Calculated properties

a free-standing (101) film of 6 cation layers cut from tetragonal (P42/nmc) HfO2, indexed on a 3.6 × 3.6 × 5.2 Å cell, bare, doped with 2 Lu for Hf and 1 O vacancy per 45 Å² cell, dopants in the second cation layer by one-shot HSE06 on r2SCAN+rVV10 orbitals and geometries (remark: the same calculation in r2SCAN+rVV10 missed its lab check; the doped film is only metastable; includes the doped film's leaving its phase with the dopants in the middle) -> energy change on moving Lu from the film's middle to the site, negative if favorable -0.053 eV per Lu